rSCAN predicts that CaPbTi2O6 (space group P4/mmm) has an effective mass of electrons of 0.66 m_0.

HSE06 predicts that Y₂TaAsO₈ (space group No. 8) (ε_biax = -3% in the (100) plane) has a theoretical lowest direct bandgap of 4.935 eV.

rev-vdW-DF2 predicts that Sb (space group Im-3m) (remark: doubtful: it includes the strain energy of another functional's geometry) has an energy relative to the R-3m phase of 238.1 meV atom⁻¹.

PW91 predicts that Sc₂InN₃ (space group No. 164) (remark: doubtful: it includes the strain energy of another functional's geometry) has a formation energy per atom of -1.17 eV/atom.

PBEsol gives ordered Sn₀.₂₅Si₀.₂₅Ge₀.₅ (space group No. 156) (P3m1 ordering, 33% unlike pairs) a relative energy taking the P3m1 atomic ordering with 17% unlike-species pairs as zero of 0.278 meV atom⁻¹.

LAK gives rock-salt YTe (space group Fm-3m) a theoretical E_g of 0.00 eV. Experiment gives YTe (Fm-3m) a band gap of 0 eV (a metal, no gap).

LDA gives Ni₂CoAl (space group No. 156) (at a pressure of 2.5 GPa) a DOS near E_F (about ±0.2 eV) of 1.210 states/eV per atom, a ⟨v_F⟩ of 2.109 10⁵ m/s, a spin polarization P close to the Fermi level of -41.03 % and a highest spin moment of any atom of 1.089 Bohr magnetons.

rev-vdW-DF2 predicts that Sc₂Ge₂Te₅ (space group No. 164) (-2.4% strain applied along the [0001] axis) has an atomic volume of 28.2 Å³ per atom.

optB88-vdW predicts that KCdCl3 (space group Pm-3m) has an atomic volume of 28.6 Å³ per atom.

PET-OMat-S (machine-learned potential) gives ordered Hf₀.₅Ti₀.₅N (space group No. 123) (-1.6% strain applied along the [110] axis) an atomic volume of 10.7 Å³ per atom.

WC gives β-titanium a DOS near E_F (about ±0.2 eV) of 2.171 states/eV per atom, a ⟨v_F⟩ of 3.101 10⁵ m/s and a structural energy difference ΔE relative to the hcp phase of 104.3 meV atom⁻¹.

GFN1-xTB (tight binding) gives AlB₃N₂P₂ (space group No. 156) a DOS near E_F (about ±0.2 eV) of 0.166 states/eV per atom.